Calculated properties

DD-PBE0 on HSE06 geometries predicts that a Fe-on-Si substitution in quartz (SiO₂) in P3₂21 (charge 0, spin 2, about C2 symmetry, nucleus: O with 2 Si at 1.61 Å, 4.03 Å from the atom with the most spin, mean of 2 alike) has a ¹⁷O hyperfine coupling (Axx + Ayy + Azz)/3 of -0.32 MHz, a ¹⁷O anisotropic hfi parameter (A∥ − a)/2 of -0.35 MHz, an e²qQ/h for ¹⁷O of -5.27 MHz and a local spin population from Voronoi analysis of 0.004 electrons.
ωB97M-V//ωB97X-D3(BJ) gives the homogeneous gas reaction of MoO₂Cl₂ with CO yielding MoOCl₂ and CO₂ by transfer of an oxygen atom a κ_Eck at 100 °C for the highest TS along the path on the singlet PES of 1.2, a κ_Eck at 200 °C for the highest TS along the path on the singlet PES of 1.1, a κ_Eck at 300 °C for the highest TS along the path on the singlet PES of 1.1 and a κ_Eck at 400 °C for the highest TS along the path on the singlet PES of 1.1.
HSE06-D3(BJ)//r2SCAN+rVV10 with a ωB97M-V cluster correction gives the etch step ClF3(g) → ClF2 (near the surface, with no covalent bond to it) + F (held as an anion, near the surface but with no covalent bond to it), with none of the surface's bonds parted (the first reaction of ClF3 near the Si-N back bond (to *NH) of (*N)2(*NH)SiF) on Si₃N₄(0001) (β phase) covered by NH₂ at 6.0 per nm² and NH at 6.0 per nm² (1.50 nm² cell) (remark: not checked against measurements) an adsorption energy before reaction (negative if bound) of -0.43 eV.
CCSD(T)//ωB97X-D3(BJ) predicts that the homogeneous gas-phase protolytic reaction between SiF₄ and CH₃OH producing SiF₃OCH₃ and HF has a ΔH_rxn at 298 K of 27.5 kJ mol⁻¹.
transition-state theory on r2SCAN+rVV10 gives the reaction triazole → C2H3N3* (with its ring open; triazole = 1,2,4-triazole) on bare Mo(110) slab (1.12 nm² cell, gas at 10 Pa) (remark: this method missed its lab check on sticking probabilities) an Arrhenius parameter Ea for the rate constant from the adsorbed state at 250 °C of 0.32 eV, a log₁₀ of the Arrhenius prefactor for the surface reaction starting from the adsorbed state, in s⁻¹, at 250 °C of 13.3, a log10 of the rate constant from the adsorbed state in s⁻¹ at 250 °C of 10.2, a log10(k_rev/s⁻¹) at 250 °C of -10.3 and a log10 of the fraction of impinging molecules that react at 250 °C of 0.0.
DFT (r2SCAN) predicts that antipolar orthorhombic (Pbca) ZrO2 with Nd on 18.8% of the cation sites and compensating vacancies on 4.69% of the O sites (stress-free, one quasi-random Zr26Nd6O61 cell) (remark: not checked against measurements) has a total energy relative to monoclinic of 2.3 meV per formula unit.
DFT (PBEsol) gives interstitial F at the coincidence interface of C54 TiSi2(001) with Ta-terminated WC-type TaN(0001) (one solute atom per 1.38 nm², matched at 7:19 surface cells, rotated by 4.2°, TaN strained by -1.2% and -1.8%, with a the shortest axis and c the longest) (remark: not checked against measurements; an idealized interface, with no sites tried inside the TaN) an E_seg at the most stable site, relative to a bulk TiSi₂ interstitial site (negative = bound) of -2.31 eV.
DFT (r2SCAN) gives an H atom (neighbours Zn at 1.72 Å (which has 4 O), Zn at 2.02 Å (4 O), Zn at 2.02 Å (4 O); nearest O at 2.13 and 2.39 Å) with the most spin in its sphere at interstitial H (charge 0; as H on metal; nearest metals Zn at 1.7 Å, Zn at 2.0 Å, Zn at 2.0 Å, Zn at 2.7 Å and Zn at 3.1 Å) in amorphous In-Zn-O with In:Zn = 1:3 (remark: a learned potential made the glass; the structure isn't a minimum in HSE06; this form is never the stable one in HSE06) an A_iso(¹H) of 713 MHz, a ¹H hyperfine interaction along the principal axis of weakest coupling of 710 MHz, an A_mid(¹H) (hyperfine principal value of intermediate magnitude) of 714 MHz and a ¹H hyperfine coupling tensor principal component (largest in magnitude) of 716 MHz.
ωB97M-V/SMD//B3LYP-D4 predicts that the transition state in the aqueous cleavage of the Si-Si bond of SiH2(SiH3)-SiH3 (a cluster model of silicon) by HF (3 further explicit waters, etchant at 1 mol/L, direct path with no adduct; at this point: Si-F forms, Si-Si breaks and 3 H transfers) has a WBI(Si–Si_leaving) of 0.14, an IAO atomic charge at the Si centre of 0.85 e, a leaving Si atom charge (IAO) of -0.09 e and a WBI of the forming Si–F bond of 0.56.
RPBE on rescaled r2SCAN geometries predicts that a freestanding 1.07-nm-diameter nanowire oriented along the [111] direction of AlNi in Pm3̄m (38 atoms per repeat, as Al19Ni19) (remark: this method missed its lab check on elements' work functions) has a work function of 4.54 eV.
hybrid DFT (HSE06) gives an Au interstitial in Si (remark: a lower state may be missing; spin-orbit coupling matters here, and is left out; a less sure level; may be too deep; less sure for a partly filled d or f shell; this method missed its lab check) a (+/0) level relative to the valence band maximum of 1.02 eV and a (+/0) level's depth below the conduction band minimum of 0.12 eV.
ωB97M-V//ωB97X-D3(BJ) (ωB97X-V for some structures) predicts that the gas-phase oxidative addition Ru(PhEt) + H2 → RuH2(PhEt) (PhEt: ethylbenzene) (remark: this method missed its lab check on activation energies; DFT didn't confirm the whole path) has a TS enthalpy at 298 K vs. separated reactants (triplet path, step 2 of 2) of -61.4 kJ mol⁻¹.
harmonic transition-state theory on rev-vdW-DF2 predicts that the reaction CHNH* → CH* + NH* on Mo/Si-terminated tetragonal MoSi2(110) (remark: this method missed its lab check on barriers) has a log10 k_fwd (s⁻¹) at 200 °C of 1.6, a log10 k_fwd (s⁻¹) at 300 °C of 3.7, a log10 k_fwd (s⁻¹) at 400 °C of 5.2 and a 300 °C reverse rate constant per site at unit coverages, log10(k/s⁻¹) of -6.3.
r2SCAN+rVV10 predicts that polar Pca2₁ Hf₀.₅Zr₀.₅O₂ with anion-site N at 6.25% and charge-compensating O vacancies at 3.12% of the O sites (stress-free, one quasi-random Hf16Zr16O58N4 cell) has a tr(ε^S)/3 (static, relative) of 28.0, a clamped static relative permittivity along a (long axis) of 21.3, an ε22(0), electronic plus ionic, at fixed strain of 27.1 and an ε33^S (static, polar axis c) of 35.6.
DFT (r2SCAN) predicts that wurtzite AlN co-doped with Sr (4.17% of cation sites) and Ge (4.17% of cation sites) (stress-free, one quasi-random Al44Sr2Ge2N48 cell) (remark: the same calculation in r2SCAN+rVV10 missed its lab check) has a high-frequency dielectric constant perpendicular to the c axis of 4.35 and an optical dielectric constant along the c-axis of 4.51.
ωB97X-D3(BJ) predicts that gaseous HfF3(NMe2)⁻ (doublet, anion of: (dimethylamido)trifluorohafnium) has a vibrational zero-point energy of 2.351 eV.